Simulation summary

r2SCAN meta-GGA predicts that the (013) face of Y8Si11 (yttrium silicide) (Imm2, No. 44) (outermost layer half a layer of Si, subsurface Y) has a work function of 3.8 eV.
r2SCAN meta-GGA predicts that the (001) face of La4ZnIn3 intermetallic (P4/mmm, No. 123) (outermost layer In, subsurface La, In, La and Zn) has a work function of 4.0 eV.
r2SCAN meta-GGA gives the (001) face of Mg4ZrAg intermetallic (P4/mmm, No. 123) (outermost layer Mg, subsurface Zr) a work function of 3.1 eV.
r2SCAN meta-GGA predicts that the (10-10) surface of PrCuCd (P-62m) (ending in half a plane of Cd over PrCuCd) has a work function of 3.5 eV.
r2SCAN meta-GGA predicts that the (110) surface of B2 YZn (Pm-3m) (ending in YZn over YZn) has a work function of 3.6 eV.
r2SCAN meta-GGA gives the (10-10) face of Ti2CS (P63/mmc, No. 194) (outermost layer S (out of Ti2S), subsurface 2 Ti (out of Ti2S) and 2 C) a work function of 4.0 eV.
r2SCAN meta-GGA gives the (102) face of Mg2AgSn intermetallic (P4/mmm, No. 123) (outermost layer Mg, subsurface AgSn) a work function of 4.0 eV.
r2SCAN+rVV10 predicts that the (110) face of lanthanum diantimonide (LaSb2) (Cmce, No. 64) (outermost layer LaSb2, subsurface LaSb2) has a work function of 3.6 eV.
r2SCAN meta-GGA predicts that the (100) face of half-Heusler CuMgSb (outermost layer half a layer of Cu, subsurface MgSb) has a work function of 4.0 eV.
r2SCAN meta-GGA gives the (110) surface of Sc4Se3S (Cmmm) (ending in half a plane of Se over 2 Sc) a work function of 4.6 eV.
r2SCAN meta-GGA gives the (210) face of Mg2CoRh5B2 (magnesium cobalt rhodium boride) (P4/mbm, No. 127) (outermost layer Mg, subsurface CoRh2 (out of CoRh3) and Mg) a work function of 4.2 eV.
r2SCAN meta-GGA gives the (111) face of HfFeRhGa intermetallic (F-43m, No. 216) (outermost layer half a layer of Fe, subsurface Hf) a work function of 3.6 eV.
r2SCAN+rVV10 gives the (10-11) face of SrGa2Sb2 (strontium gallium antimonide) (R-3m, No. 166) (outermost layer Ga, subsurface Sb) a work function of 3.6 eV.
r2SCAN meta-GGA gives the (10-11) surface of B13C2 (R-3m) (ending in C over 2 B) a work function of 5.0 eV.
r2SCAN+rVV10 gives the (001) face of orthorhombic platinum dibismuthide (outermost layer Bi, subsurface Pt) a work function of 4.3 eV.
r2SCAN meta-GGA predicts that the (100) face of Sr2Pt2Ge (strontium platinum germanide) (Fdd2, No. 43) (outermost layer half a layer of Ge, subsurface Sr) has a work function of 3.0 eV.
r2SCAN meta-GGA predicts that the (011) face of Cu2GeSeS2 (Imm2, No. 44) (outermost layer half a layer of Cu, subsurface Se) has a work function of 4.6 eV.
r2SCAN meta-GGA predicts that the (001) face of Tb2CoGa8 intermetallic (P4/mmm, No. 123) (outermost layer TbGa, subsurface 2 Ga) has a work function of 3.1 eV.
r2SCAN meta-GGA gives the (10-12) face of RhMgTeO6 (P-31c, No. 163) (outermost layer 2 O, subsurface 2 O and RhTe) a work function of 6.2 eV.
r2SCAN meta-GGA gives the (001) face of MnSiON (Pca21, No. 29) (outermost layer O, subsurface MnN) a work function of 4.0 eV.
r2SCAN meta-GGA gives the (0001) face of HfZr3N4 (hafnium zirconium nitride) (R-3m, No. 166) (outermost layer half a layer of Hf, subsurface N) a work function of 4.2 eV.
r2SCAN meta-GGA predicts that the (01-12) surface of Zr2Co3Ir (R-3m) (ending in Zr over CoIr) has a work function of 3.5 eV.
r2SCAN meta-GGA gives the (100) surface of Nb3Te (Pm-3n) (ending in half a plane of Nb over Nb2Te) a work function of 3.8 eV.
r2SCAN+rVV10 predicts that the (001) face of La2PS (P4/mmm, No. 123) (outermost layer LaS, subsurface LaP) has a work function of 2.1 eV.